compound, case, theory, remark, electron barrier (interface that the polarization points away from) [eV], electron barrier (interface that the polarization points toward) [eV], hole barrier (interface that the polarization points away from) [eV], hole barrier (interface that the polarization points toward) [eV]
a shorted capacitor of tetragonal (P4mm) BaTiO3 (001) between SrO-ended SrRuO3(001) electrodes, "17 cation planes thick, ending in TiO2, cubic perovskite SrRuO3 strained to fit the film, abrupt single-domain model, with Zr in place of all the outermost cations at its top interface, polarized toward the top interface", LDA on r2SCAN+rVV10 geometries, the same calculation in HSE06 missed its lab check, 0.87, 0.32, 0.89, 1.44
short-circuited capacitor of tetragonal P4mm BaTiO3(001) with Ni-terminated NiAl(001) electrodes, "16 cation planes thick, ending in TiO2 below and BaO above, CsCl-type NiAl strained to fit the film, abrupt single-domain model, polarized toward the top interface, reached by spontaneous reversal from the opposite polarity", RPBE on r2SCAN+rVV10 geometries, "the same calculation in HSE06 missed its lab check; a band edge is near the Fermi level in r2SCAN+rVV10, so carriers may spill into the film", 0.23, 0.17, 1.68, 1.73
a shorted capacitor of wurtzite GaN (0001) between Ti-ended TiB2(0001) electrodes, "8 cation planes thick, AlB2-type TiB2 strained to fit the film, abrupt single-domain model", r2SCAN+rVV10, "the same calculation in HSE06 missed its lab check; the electrode is strained by up to 5.2%; carriers spilled into the film in r2SCAN+rVV10, so barriers and fields reflect a pinned band edge, not the interface; in GaN, electron barriers came out too high and hole barriers too low", -0.09, 0.98, 2.40, 1.32
wurtzite-type Al0.67Sc0.33N(0001) capacitor with Ti-terminated TiN(111) electrodes at zero bias, "8 cation planes thick, ordered alloy with zigzag chains of the rarer cation, at -2% biaxial strain, rock-salt TiN strained to fit the film, abrupt single-domain model", RPBE on r2SCAN+rVV10 geometries, the same calculation in HSE06 missed its lab check; the electrode is strained by up to 7.5%, 0.81, 1.93, 2.49, 1.37